Computed values

r²SCAN gives H migration by the interstitial mechanism in HfB2 [P6/mmm] (remark: not checked against measurements) an activation barrier for 3D migration neglecting zero-point vibrational energy of 1.33 eV and a zero-point-corrected energy barrier to three-dimensional migration of 1.31 eV.
optB88-vdW//rev-vdW-DF2 predicts that the reaction Ru(EtCp)2* → Ru(cyclo[C(CHCH3)CHCHCHCH])(EtCp)* + H* on Al-terminated RuAl(100) precovered with 2.5 CH3 per nm² (1.61 nm² cell) (remark: the same calculation in rev-vdW-DF2 missed its lab check on clean surfaces' barriers) has a forward activation barrier from the adsorbed reactant of 1.39 eV and a TS energy shift, covered minus clean surface, gas-referenced of -0.24 eV.
r²SCAN+rVV10 predicts that the reaction Mg-O + H2 → Mg-H + H-O of one molecule with one Mg-O bond in glassy MgSiO3 (at one 1.91 Å Mg–O bond chosen for a low-energy transition state, attacked Mg bonded to 5 O, leaving O bonded to 1 Si and 2 Mg at 88° and 170° to that bond, in the product) (remark: a learned potential made the glass; other bonds change too; the attacked bond doesn't fully break) has a r(Mg_attacked–O_leaving) of 2.19 Å, a distance of the molecule's attacking hydrogen atom from the attacked magnesium atom of 1.88 Å, an interatomic distance between the reacting molecule's attacking H and the migrating H of 2.48 Å and an O(leaving)–H(transferred) distance of 0.98 Å.
r²SCAN gives the Hf-Hf pair (Hf(Al)–Hf(Al)) in alpha-alumina [R-3c, no. 167] (charge -2, atom: O with 2 Al at 1.72 to 1.84 Å and 2 Hf at 2.02 Å, 2.0 Å from the defect) an O Bader charge q (ground state) of -1.51 e and an O Bader charge variation ΔQ with respect to the perfect lattice of 0.16 e.
r²SCAN molecular dynamics predicts that the recoil ejection of AlBr2 from the surface of initially bare Al(111), then modified (added Br: 7.3 per nm²) (kick along the outward normal to the group AlBr2 as a whole, which has 2 Al-Br bonds to the surface and whose Al lies 1.27 Å below the highest atom, 0.83 nm² cell at 0 K, one trajectory after a recoil of 3.434 eV, the departing fragment being the kicked atoms with any ligands that hung on them, less any that have broken away) has a rise of the departing fragment at 31.23 fs of 0.56 Å, a rise of the departing fragment at 62.4 fs of 1.03 Å and a rise of the departing fragment at 113.05 fs of 1.51 Å.
r²SCAN predicts that InAlP2 (P-4m2) at a substitutional Be doping level of 1.4×10²¹/cm³ (12.5% of Al positions) (neutral dopants arranged periodically in an ordered alloy, fixed undoped r2SCAN cell, without spin-orbit interaction) (remark: the same calculation in HSE06 missed its lab check) has an optical (conductivity) effective mass of holes of 0.690 m₀ and an ωp (unscreened) of 1.65 eV.
PBEsol on r²SCAN+rVV10 geometries gives the short-circuited Ru(0001)/Pca2_1-Hf0.5Zr0.5O2(111)/Ru(0001) heterostructure (6 cation planes thick, ordered alloy, hcp Ru strained to fit the film, single domain, polarization counted from cubic fluorite, with Ga in place of all the outermost cations and 1/2 O removed for each outermost cation at its top interface, at the top electrode) (remark: the same calculation in r2SCAN+rVV10 missed its lab check; an interface reacted; includes any change in the interface's bonding) a switching-induced shift of the electron injection barrier (P away from minus toward the electrode) of -0.46 eV.
PBE0-D4//rev-vdW-DF2 gives solid Mg2(thd)2(dmamp)2 (molecular solid crystallizing in P-1, primitive cell containing 1 formula unit) (remark: the same calculation in rev-vdW-DF2 missed its lab check on differences between like compounds; melting and decomposition are ignored; this method overstates metal-organics' vapor pressures, on average over tenfold; a very soft mode may overstate the entropy and pressure) a log10 VP (Pa, 25 °C) of -2.8, a log10 VP (Pa, 150 °C) of 4.3, a log10 VP (Pa, 200 °C) of 6.0, a log10 VP (Pa, 250 °C) of 7.4 and a sublimation temperature T_sub at a vapour pressure of 1 mmHg of 375 K.
HSE06 on r²SCAN geometries gives a Ga atom (bonded to 4 O; 3.99 Å from the defect) at interstitial H (charge -1; as H on metal; nearest metals Ga at 1.6 Å, Zn at 1.8 Å, Ga at 3.0 Å, Ga at 3.1 Å and Ga at 3.2 Å) in amorphous Ga-Zn mixed oxide with a molar Ga-to-Zn ratio of 2:1 (remark: such values missed their lab check; a learned potential made the glass; usually not the lowest form at this charge; includes a lasting rearrangement of the glass) a C_Q(⁷¹Ga) of -19.9 MHz.
PBEsol on HSE06 geometries predicts that the N-Y pair (N(O)–Y(Ge)) in alpha-quartz germanium dioxide (charge 0, spin 1, about C1 symmetry, nucleus: Y with 5 O at 2.04 to 2.84 Å and 1 N at 2.56 Å, part of the defect, 2.56 Å from the atom with the most spin) (remark: the isotropic part lacks core polarization) has an A_iso(⁸⁹Y) of 0.59 MHz and a ⁸⁹Y uniaxial hyperfine constant (A∥ − a_iso)/2 of -0.21 MHz.
HSE06 on r²SCAN+rVV10 geometries predicts that P21/c ZrO2 with 6.25% of the cations replaced by Mg, charge-balanced by O vacancies at 3.12% site concentration (on a (111) polar-phase template at +2% epitaxial strain, in its own energetically favored orientation, one Zr30Mg2O62 quasirandom configuration) (remark: not checked against measurements) has a calculated band gap (counting any defect levels) of 5.2 eV.
r²SCAN predicts that TiAl (titanium aluminide) [P4/mmm, no. 123] (L1₀, hydrostatic tensile stress) (remark: run without spin, though a magnetic state lies lower at the highest stress) has a d_min(Ti–Al) at peak stress (neighbor pairs of the unstrained lattice) of 3.3 Å, a length of the longest original Ti–Al bond at the stress maximum of 3.30 Å, a minimum Ti–Ti distance at maximum stress among atoms that are neighbors in the unstrained crystal of 3.25 Å, a max. Ti-Ti interatomic distance at max. stress (zero-strain neighbor list) of 3.25 Å, a minimum Al–Al distance at maximum stress among atoms that are neighbors in the unstrained crystal of 3.25 Å and a max. Al-Al interatomic distance at max. stress (zero-strain neighbor list) of 3.25 Å.
r²SCAN+rVV10 gives a C atom (bonded to 3 F and C) of intact adsorbed CF3COOH on clean Ge(100)-p(2×2) with buckled dimers (surface concentration Γ = 0.78 nm⁻²) a shortest C–F bond length of 1.34 Å, a max. C-F bond distance of 1.35 Å, a bond length d(C-C) of 1.53 Å and a height h above the top non-H atom of the adsorbate-free slab of 2.4 Å.
CCSD(T)//ωB97X-D3(BJ) predicts that the gas-phase dissociative electron attachment e⁻ + ZnCl2(NHMe2) → ZnCl2⁻ + HNMe2 (remark: not checked against measurements) has a reaction threshold energy from thermochemistry at 0 K of 0.15 eV.
PBE0-D3(BJ)/SMD//B3LYP-D4 gives the aqueous cleavage of the Si-Si bond of SiH2(NH2)-SiH3 (a cluster model of silicon-rich nitride) by water (microsolvated by 3 additional waters, in pure water, associative channel) (remark: this method missed its lab check; the change with temperature is unreliable) a decadic logarithm of the Eyring–Polanyi rate per bond in s⁻¹ at 80 °C in neat water of 1.8 and a decadic logarithm of the Eyring–Polanyi rate per bond in s⁻¹ at 160 °C in neat water of 2.4.
r²SCAN+rVV10 predicts that the 6-cation-layer rutile (P42/mnm) TiO2(110) slab in vacuum ((2×1) slab cell, clean, 2 N-for-O substitution and 1 V_O per 38 Å² surface unit cell, dopants in the subsurface cation layer (second from the surface)) (remark: not checked against measurements) has a mean count of cations coordinating N of 3, a mean distance from N to its bonded neighbours of 1.895 Å, an average Bader charge on the nitrogen atoms of -1.33 e, a distance between the two closest N atoms of 3.32 Å, a closest N-to-O-vacancy distance of 4.00 Å and a mean change in the vectors of bonds distant from the dopant sites of 0.02 Å.
ωB97M-V//ωB97X-D3(BJ) gives the vapor-phase ligand-transfer reaction Ir(acac)(CO)2 + GeH4 → IrH(CO)2 + GeH3OC(CH3)(CHC(CH3)(O)) (acac: acetylacetonate) (remark: not checked against measurements; the saddle lies below the separated products) an enthalpy of activation at 298 K (singlet pathway, from separated reactants) of 127.6 kJ/mol.
PBE0-D3(BJ)/SMD//B3LYP-D4 predicts that the aqueous reaction Si(NHSiH3)(NH2)2-NHSiH3 + HF + HCl (Si–N cleavage, silicon nitride cluster model) (associative route in 1 M pre-associated etchant with 3 extra explicit solvent waters) (remark: this method missed its lab check) has a Gibbs energy change ΔG for forming the prereaction complex from the separated reactants at 25 °C of -39.4 kJ/mol, a relative Gibbs energy of TS1 (Si-F formation, 25 °C, separated reactants taken as zero) of -12.1 kJ/mol, a free energy of intermediate 1 (adduct) at 25 °C with respect to the separated reactants of -104.7 kJ/mol, a ΔG(separated reactants → transition state 2) for forming the Si–O bond at 25 °C of -54.5 kJ/mol, a Gibbs free energy change from the separated reactants to the second intermediate, an adduct, at 25 °C of -63.2 kJ/mol and a relative free energy of TS3 (2 H transfers, 25 °C, isolated reactants = 0) of -60.0 kJ/mol.
HSE06-D3(BJ) on r²SCAN+rVV10 geometries predicts that monolayer ZrSe2 on a polar monolayer of α-In2Se3-type Al2Se3 (1×1 on 1×1 cells, the polar layer strained to fit, the polar layer's dipole away from ZrSe2, which lies on its sixfold side) (remark: not checked against measurements) has an electric potential of the vacuum above relative to the vacuum below of -1.952 V.
PBE0-D4//rev-vdW-DF2 predicts that solid Al2Cu2(OiPr)10 (molecular solid, space group P21/c, 2 f.u. per primitive cell, ordered approximation to the disordered crystal) (remark: the same calculation in rev-vdW-DF2 missed its lab check on differences between like compounds) has a sublimation energy at 0 K without ZPE of 162.5 kJ/mol, a subl. enthalpy (298 K, ΔE_static − 2RT approximation) of 157.5 kJ/mol and a D4 London dispersion contribution to the sublimation energy (no vibrations) of 189.9 kJ/mol.
r²SCAN+rVV10 predicts that the etch step (*Si)2(*SiH)Si• + CH3F(g) → (*Si)2(*SiH)SiF + CH3(g) (the dangling bond taking F from CH3F) on H-terminated Si(100)-(2×1) (one H per dimer atom) (supercell cross-section 1.18 nm²) has a transition-state shift in the cell's outward dipole moment, referenced to the surface before the step of 0.30 e Å, a Hirshfeld (stockholder) charge of the reacting silicon atom in the activated complex of 0.08 e, a Hirshfeld (stockholder) charge of the reacting carbon atom in the activated complex of 0.00 e, a Hirshfeld (stockholder) charge of the reacting fluorine atom in the activated complex of -0.10 e and a change in outward dipole moment per cell after the reaction step and removal of any gaseous product, relative to the surface before the step of -0.12 e Å.
transition-state theory with Eckart tunneling on r²SCAN-D4//ωB97X-D3(BJ) gives the gas-phase oxidative addition Cu(hfac) + H2O → CuH(hfac)(OH) (hfac: hexafluoroacetylacetonate) (remark: the same calculation in ωB97M-V missed its lab check on rates; in ωB97M-V at 300 °C it's limited by the product's own Gibbs energy, so only an upper bound; a species has a lower, rearranged form; may be far slower at low pressure) a base-10 logarithm of the limiting high-pressure rate constant k∞ in cm³ molecule⁻¹ s⁻¹ at 100 °C of -19.7, a base-10 logarithm of the limiting high-pressure rate constant k∞ in cm³ molecule⁻¹ s⁻¹ at 200 °C of -18.4, a base-10 logarithm of the limiting high-pressure rate constant k∞ in cm³ molecule⁻¹ s⁻¹ at 300 °C of -17.5 and a base-10 logarithm of the limiting high-pressure rate constant k∞ in cm³ molecule⁻¹ s⁻¹ at 400 °C of -16.8.
BEEF-vdW + harmonic transition-state theory on rescaled rev-vdW-DF2 geometries and vibrations predicts that outward migration of H at the FM Ni(111) surface (adsorbed H at 14.7 nm⁻² (7/cell), least-bound atom only, rest left on the surface, outward from its best site 2.15–4.3 Å into the slab to its best site in the top 2.15 Å, tunnelling omitted) (remark: not checked against measurements) has a common logarithm of the first-order rate constant (s⁻¹) at 200 °C of 7.8, a common logarithm of the first-order rate constant (s⁻¹) at 300 °C of 8.7 and a common logarithm of the first-order rate constant (s⁻¹) at 400 °C of 9.4.
r²SCAN predicts that a Ga atom (bonded to 4 O; to 5 O without the defect; 2.09 Å from the defect) at an O vacancy (charge +2; the missing O was bonded to 2 Ga and 1 Zn; nearest metals Ga at 2.0 Å, Ga at 2.1 Å, Zn at 2.1 Å, Ga at 2.2 Å and Ga at 3.2 Å) in amorphous Ga-Zn mixed oxide with a molar Ga-to-Zn ratio of 1:1 (remark: not checked against measurements; a learned potential made the glass; includes a lasting rearrangement of the glass; without the cell's charged background, about 0.2 eV higher per unit of positive charge; with the core hole its sign may differ) has an initial-state contribution to the Ga 1s binding energy shift from the average over Ga atoms in the defect-free film of 0.42 eV and an initial-state ΔBE(Ga 1s) vs. the same atom without the defect of 0.41 eV.
r²SCAN+rVV10 predicts that HBr-dosed m-WO3(001), initially clean, at an uptake of 2.8 HBr nm⁻² (1.08 nm^2 surface supercell) (remark: from a provisional projection) has an ICOHP_avg,before of retained W–O back bonds for surface W that ends up bonded to 1 added Br of -7.01 eV and a mean ICOHP per intact W–O back bond in the modified surface, surface W carrying 1 added Br of -7.02 eV.
r²SCAN gives B migration by the interstitial mechanism in Ta2C [P-3m1] (at the highest saddle for diffusion within the (001) plane, B next to 2 Ta) a Bader charge on B of -1.33 e and a QTAIM atomic basin volume of B of 11.8 Å^3.
r²SCAN with HSE06 band edges gives an Au interstitial in Zn3MgSe4 [P-43m, no. 215] (atomically ordered alloy) (remark: a lower state may be missing; such peaks were too low in GaN) a peak photon energy emitted if hole capture by the -1 charge state is radiative of 1.87 eV.
r²SCAN+rVV10 predicts that the band of the rock of CH3 bonded to Si (the 2nd highest in wavenumber of 3 such; one mode per cell) at the reacting site before the step O-H* + HfCl4 → O-HfCl3* + HCl on α-cristobalite SiO2(101) with 2.4 OSiMe3 and 2.4 OH per nm² (1.6 nm² cell) (remark: not checked against measurements; one of several forms of this termination; less sure, as it couples to atoms that were held) has an IR intensity per cell with the field normal to the surface of 0.7 km/mol.
B3LYP-D4/C-PCM gives the third intermediate in the aqueous cleavage of the Ge-Ge bond of Ge(OH)-Ge at a corner of a ten-atom cage cut from germanium and capped with H, as on a (111) face (a cluster model of germanium) by water (3 further explicit waters, in pure water, associative path; at this point: with the bond broken and a new group on the center) a d(Ge–Ge) for the bond to the leaving group of 4.176 Å.
LAK on r²SCAN geometries predicts that an O atom (bonded to 4 In; 2.84 Å from the defect) at an O vacancy holding two H (charge +2; as one H on metal and a hydroxyl; the missing O was bonded to 2 In and 1 Zn; nearest metals Zn at 1.8 Å, In at 2.2 Å, In at 2.5 Å, In at 3.4 Å and In at 3.4 Å) in amorphous In-Zn mixed oxide with a molar In-to-Zn ratio of 5:1 (remark: such values missed their lab check; a learned potential made the glass) has a ¹⁷O quadrupole coupling C_Q (eQV_zz/h) of 2.24 MHz.
PBEsol on HSE06 geometries predicts that Pt on Ga's site in zinc-blende GaP [F-43m] (charge -2, spin 1/2, about Cs symmetry, nucleus: P with 3 Ga at 2.31 to 2.32 Å and 1 Pt at 2.33 Å, 2.33 Å from the atom with the most spin) (remark: the isotropic part lacks core polarization; in a test radical the isotropic part was over 25% off the all-electron value) has an isotropic ³¹P hyperfine coupling constant of -11.1 MHz and an axial hyperfine parameter b of phosphorus-31 (with A∥ = a + 2b) of 5.39 MHz.
r²SCAN+rVV10 predicts that a Cl atom (bonded to Ti of the surface) of the adsorbed product of the step BCl3 → BCl2* + Cl* on bare TiN(100) (coverage 0.86 per nm²) (remark: the product may have lower forms) has an interatomic distance of the Cl-Ti bond (adsorbate to substrate) of 2.33 Å and a height h above the top non-H atom of the adsorbate-free slab of 2.4 Å.